Calculated properties

HoPdTl (P6̄2m, #189) by r2SCAN => energy of formation -0.73 eV/atom
Ca₃Th₂PuP₆ (C2/m, #12) by r²SCAN+rVV10 => energy of formation -1.53 eV/atom
TiNb₃In₂C₂ (P3m1, #156) by r2SCAN => energy of formation -0.60 eV/atom
Rb4CoBr6 (Cc) by r²SCAN+U+rVV10 => energy of formation -1.60 eV/atom